According to DFT (PBEsol), the (100) face of MgY2Ga2 in P4/mbm, #127 (7.3 Å thick) has an E_vac − EF of 3.27 eV.
According to HSE06 hybrid DFT, the (110) face of MgPt8 in I4/mmm, #139 (17.6 Å thick) has an E_vac − EF of 5.54 eV.
At the HSE06 hybrid DFT level, the (10-10) face of MoCo5 in P-62m, #189 (3.8 Å thick) (remark: doubtful) shows an E_vac − EF of 4.22 eV.
At the r2SCAN meta-GGA level, a (110)-oriented film of MgYAuCu (thickness ~7 Å, Li replacing the outermost Au atoms) shows an E_vac − EF of 3.03 eV.
At the HSE06 hybrid DFT level, the (110) surface of Y8FeGa2 in C2/m (4.8 Å film) shows an E_vac − EF of 2.90 eV.
According to vdW-DF3-opt2, the (110) face of RhNiZn2 in Fm-3m, #225 (6.2 Å thick) has an E_vac − EF of 5.01 eV.
According to HSE06 hybrid DFT, the (110) surface of Rh2CuAl in Fm-3m (8.3 Å film) has an E_vac − EF of 4.89 eV.
At the r2SCAN meta-GGA level, the (001) face of Mo3Zn2N in P4132, #213 (8.4 Å thick) shows an E_vac − EF of 4.31 eV.
According to HSE06 hybrid DFT, the (100) surface of Co4Zn in I4/m (8.3 Å film) (remark: doubtful: the cells may be in different spin or electronic states, so their differences needn't come from the stated change) has an E_vac − EF of 3.75 eV.
At the r2SCAN meta-GGA level, the (110) surface of Y5Bi4S in I4/m (6.8 Å film) shows an E_vac − EF of 3.81 eV.
At the r2SCAN meta-GGA level, the (110) face of MgHfIr2 in P4/mmm, #123 (4.5 Å thick) shows an E_vac − EF of 4.27 eV.
According to DFT (PBEsol), the (100) face of YTaGe in P4/nmm, #129 (10.0 Å thick) has an E_vac − EF of 3.74 eV.
According to DFT-LDA, a (100) film of GaSb (about 14 Å thick) has an E_vac − EF of 4.54 eV.
At the r2SCAN+SOC level, the (100) face of Nb6WRh in I4/mmm, #139 (11.4 Å thick) shows an E_vac − EF of 4.38 eV.
According to DFT (PBEsol), the (110) surface of Ti5WMn4 in P4/mmm (8.4 Å film) has an E_vac − EF of 4.62 eV.
At the DFT-LDA level, the (11-20) face of ZnSn2Bi in R3m, #160 (4.4 Å thick) (remark: doubtful) shows an E_vac − EF of 4.35 eV.
At the r2SCAN meta-GGA level, a (11-20)-oriented film of TiMoC (thickness ~8 Å, Zr replacing the outermost Ti atoms) shows an E_vac − EF of 3.06 eV.
According to HSE12+SOC, the (100) face of Sc2In2GaN5 in C2/m, #12 (9.2 Å thick) (remark: doubtful) has an E_vac − EF of 5.19 eV.
According to vdW-DF, the (11-20) face of Co4NiCu in P3m1, #156 (4.9 Å thick) has an E_vac − EF of 4.05 eV.
According to BEEF-vdW, the (110) surface of Nb2WMo in P4/mmm (4.5 Å film) has an E_vac − EF of 4.59 eV.
According to r2SCAN meta-GGA, a (101)-oriented film of Th2Ge (thickness ~12 Å, Ga replacing the outermost Ge atoms) has an E_vac − EF of 2.97 eV.
According to WC, the (001) surface of LaPd4Ge2 in P42/mnm (5.9 Å film) has an E_vac − EF of 3.57 eV.
At the r2SCAN+SOC level, the (0001) face of Hf6In2N in P-3m1, #164 (10.2 Å thick) shows an E_vac − EF of 4.33 eV.
At the HSE06 hybrid DFT level, the (10-10) face of MgSc3In2 in P-3m1, #164 (12.9 Å thick) shows an E_vac − EF of 3.58 eV.
According to DFT (PBEsol), the (11-20) surface of Rb2NaMnH6 in P-3m1 (8.9 Å film) has an E_vac − EF of 2.09 eV.
At the DFT (PBEsol) level, the (11-20) face of SrCaAu2Zn2 in P-3m1, #164 (6.8 Å thick) shows an E_vac − EF of 3.37 eV.
At the HSE06 hybrid DFT level, Sb substituting for Se (site 1 of 2) in a sheet of Zr3S2Se4 (1 in 12) shows an E_vac − EF of 5.51 eV.
At the r2SCAN+SOC level, the (100) surface of IrPd3 in I4/mmm (7.8 Å film) shows an E_vac − EF of 5.17 eV.
According to DFT-LDA, the (311) surface of Ta in Im-3m (6.4 Å film) has an E_vac − EF of 4.17 eV. As measured, Ta (bcc, Im-3m) has a work function of 4.1 eV (average apparent electron work function).
At the HISS level, the (100) face of Pd4AuIn in C2/m, #12 (8.4 Å thick) (remark: doubtful) shows an E_vac − EF of 4.71 eV.
According to HSE06 hybrid DFT, a (110)-oriented film of Ir2CoZn (thickness ~8 Å, Ru replacing the outermost Co atoms) (remark: doubtful) has an E_vac − EF of 5.00 eV.
According to r2SCAN meta-GGA, the (110) face of ScZr4Ru5 in P4/mmm, #123 (4.6 Å thick) has an E_vac − EF of 4.07 eV.